formula & space group & system & theory & remark & result \\
\hline
trigonal SbNi8CuSn2 & P3m1 & - & GGA-PBEsol & - & electronic density of states near the Fermi level (within about 0.4 eV) 0.717 states/eV per atom \\
Ti2SnPtS8 & P3m1 & - & SCAN & doubtful: it includes the strain energy of another functional's geometry & formation energy from the elements -0.99 eV/atom \\
tetragonal MnLaSb2 & P4/nmm & on the lattice of YMnSb2 & PBEsol+DMFT & - & largest lasting magnetic moment of any d shell in the paramagnetic regime 3.320 μB; highest instantaneous on-site magnetic moment of the d electrons 3.506 μB \\
orthorhombic CuPbSrO2F2 & Cmcm & - & r2SCAN-L & - & electronic density of states near the Fermi level (within about 0.4 eV) 0.190 states/eV per atom \\
monoclinic Co2MgO3 & C2/m & - & r²SCAN & - & mean distance d_avg of the 6 nearest atoms from the Co site 2.125 angstrom \\
monoclinic Nb4Ti & C2/m & -1.6% uniaxial strain along [100] & HSE & - & average volume per atom 17.6 Å³/atom \\
BaCu2Ge & P63/mmc & - & SevenNet-l3i5 (machine-learned potential) & - & formation energy from the elements -0.29 eV/atom \\
tetragonal ordered Sr0.5Ca0.5FeO2 & I4/mmm & - & GGA-PBEsol & - & formation energy from the elements -2.05 eV/atom \\